Computed values

Task: estimate the r2SCAN-D4//ωB97X-D3(BJ) result for the CF3⁻ + GeH2 fragmentation channel in DEA to gaseous GeH2(CF3) (remark: not checked against measurements).
Answer: thermodynamic threshold (T = 0 K) 0.62 eV

Q: What does r2SCAN-D4//ωB97X-D3(BJ) give for the gas-phase dissociative ionization e⁻ + NEt2 → CH3CHNCH2CH3 + H⁺ + 2 e⁻ (parent molecule: diethylaminyl radical) (remark: not checked against measurements)?
A: The thermodynamic threshold (T = 0 K) is 15.04 eV.

Task: estimate the CCSD(T)//ωB97X-D3(BJ) result for the gas-phase dissociative electron attachment e⁻ + AlMe(SMe) → AlMe + SMe⁻ (remark: not checked against measurements).
Answer: thermodynamic threshold (T = 0 K) 0.48 eV

Task: estimate the PBE0-D3(BJ)//ωB97X-D3(BJ) result for H-atom loss on electron ionization of gaseous GeHI (products: GeI⁺ + H + 2 e⁻) (remark: not checked against measurements).
Answer: thermodynamic threshold (T = 0 K) 9.89 eV

Task: estimate the B2GP-PLYP-D3(BJ)//ωB97X-D3(BJ) result for the gas-phase dissociative electron attachment e⁻ + MeSO3H → SO2(OH)⁻ + CH3 (parent molecule: methanesulfonic acid) (remark: not checked against measurements).
Answer: thermodynamic threshold (T = 0 K) -0.02 eV

Task: estimate the PBE0-D3(BJ)//ωB97X-D3(BJ) result for the gas-phase dissociative ionization e⁻ + GaMe2(AsH3) → GaMe2⁺ + AsH3 + 2 e⁻ (remark: not checked against measurements).
Answer: thermodynamic threshold (T = 0 K) 6.18 eV

Q: What does r2SCAN-D4//ωB97X-D3(BJ) give for Ir(CO)3⁻ formation through loss of neutral CO in DEA to gaseous Ir(CO)4 (remark: not checked against measurements)?
A: The thermodynamic threshold (T = 0 K) is -1.08 eV.

Task: estimate the PBE0-D3(BJ)//ωB97X-D3(BJ) result for the gas-phase dissociative electron attachment e⁻ + GaCl3(PMe3) → GaCl2(PMe3)⁻ + Cl (remark: not checked against measurements).
Answer: thermodynamic threshold (T = 0 K) 2.39 eV

Q: What does CCSD(T)//ωB97X-D3(BJ) give for I-atom loss on electron ionization of gaseous ReI3 (products: ReI2⁺ + I + 2 e⁻) (remark: not checked against measurements)?
A: The thermodynamic threshold (T = 0 K) is 10.43 eV.

Q: What does B2GP-PLYP-D3(BJ)//ωB97X-D3(BJ) give for the gas-phase ion-pair formation e⁻ + CoF(OH) → Co(OH)⁺ + F⁻ + e⁻ (remark: not checked against measurements; an electronic state is unsure)?
A: The thermodynamic threshold (T = 0 K) is 9.99 eV.

Task: estimate the ωB97M-V//ωB97X-D3(BJ) result for the gas-phase dissociative electron attachment e⁻ + CH2=C=O → CO + CH2⁻ (parent molecule: ketene) (remark: not checked against measurements).
Answer: thermodynamic threshold (T = 0 K) 2.76 eV

Task: estimate the ωB97M-V//ωB97X-D3(BJ) result for the gas-phase dissociative ionization e⁻ + W(NtBu)2(NMe2)2 → W(NtBu)2(NMe2)⁺ + NMe2 + 2 e⁻ (remark: not checked against measurements).
Answer: thermodynamic threshold (T = 0 K) 10.26 eV

Q: What does PBE0-D3(BJ)//ωB97X-D3(BJ) give for the gas-phase ion-pair formation e⁻ + IrOBr2 → IrBr2⁺ + O⁻ + e⁻ (remark: not checked against measurements; a ground state's spin is unsure)?
A: The thermodynamic threshold (T = 0 K) is 12.35 eV.

Task: estimate the PBE0-D3(BJ)//ωB97X-D3(BJ) result for the reaction AsOCl3(g) + e⁻ → AsOCl2⁺(g) + Cl⁻(g) + e⁻ (remark: not checked against measurements).
Answer: thermodynamic threshold (T = 0 K) 8.93 eV

Q: What does B2GP-PLYP-D3(BJ)//ωB97X-D3(BJ) give for the gas-phase dissociative ionization e⁻ + HiPr-fmd → CH3CHNCHNHCH(CH3)2 + CH3⁺ + 2 e⁻ (parent molecule: N,N'-diisopropylformamidine) (remark: this method's mean absolute error is over its lab check's limit)?
A: The thermodynamic threshold (T = 0 K) is 13.01 eV.

Q: What does CCSD(T)//ωB97X-D3(BJ) give for Cl-atom loss on electron ionization of gaseous HfCl4 (products: HfCl3⁺ + Cl + 2 e⁻) (remark: not checked against measurements)?
A: The thermodynamic threshold (T = 0 K) is 13.00 eV.